| compound | method | energy of formation [eV/atom] |
|---|---|---|
| glaserite-type Rb3Lu(PO4)2 | HSE06 | -2.66 |